Calculated properties

When an O atom (bonded to 3 In and 1 Zn; 2.37 Å from the defect) at interstitial H (charge +1; as a hydroxyl; nearest metals Ga at 2.4 Å, In at 2.5 Å, In at 2.7 Å, In at 2.9 Å and In at 3.0 Å) in amorphous InGaZnO4 is calculated with r²SCAN (remark: such values missed their lab check; a learned potential made the glass), the C_Q (e²qQ/h) of ¹⁷O is -1.83 MHz and the η (EFG) is 0.23.